According to GGA-PBEsol, rock salt CaSe has a K_0 of 52 GPa. Experimentally, it has a bulk modulus of 51 GPa.
According to PET-OMAD-S (machine-learned potential), Al₂BSb₃ (P3m1) has a K_0 of 60 GPa.